First-principles data

With DD-r2SCANH, we obtain for C$_5$H$_{13}$Cl$_3$N$_2$Mn (space group P2$_1$) a largest spin moment on one atom of 4.583 μB.
With r2SCAN, we obtain for MgMn$_5$Se$_6$ (space group P-62m) a largest spin moment on one atom of 4.492 μB.
With PBEsol, we obtain for Mg2MnSe3 (space group Imm2) (spins 120° spiral) a largest spin moment on one atom of 4.189 μB and an energy relative to the parallel start of -55.43 meV per Mn atom.
With r2SCAN, we obtain for inverse Heusler Mn$_2$CoAl a largest spin moment on one atom of 3.536 μB.
Calculations on Cs$_2$LiCrH$_6$ (space group P-3m1) (ferromagnetic order) with LDA+SOC yield a largest spin moment on one atom of 2.893 μB and a largest orbital moment on one atom, in size of 0.022 μB.
With PBEsol, we obtain for YFe$_4$Cu$_3$O$_{12}$ (space group Im-3) (uudd state) (remark: doubtful) a largest spin moment on one atom of 1.402 μB.
Calculations on Sr$_2$CoN$_2$O$_8$ (space group C2/m) (under 2 GPa pressure) with HLE16 yield a largest spin moment on one atom of 2.523 μB.
Calculations on Zn$_2$CrAl$_3$O$_8$ (space group R-3m) with PBEsol+SOC yield a largest spin moment on one atom of 2.803 μB and a largest orbital moment on one atom, in size of 0.027 μB.
With optB88-vdW+U, we obtain for BiCrCl$_6$ (space group C2) (cell parameters taken from BiCrBr$_6$) a largest spin moment on one atom of 3.009 μB.
With PBEsol, we obtain for cubic double perovskite Ba$_2$GdNbO$_6$ a largest spin moment on one atom of 6.755 μB.
Calculations on BaCr$_2$O$_4$ (space group Imma) with PBEsol (remark: not the ground state) yield a largest spin moment on one atom of 2.374 μB.
With r2SCAN+rVV10, we obtain for Cu$_2$Co$_2$TeO$_6$ (space group C2/m) a largest spin moment on one atom of 2.666 μB.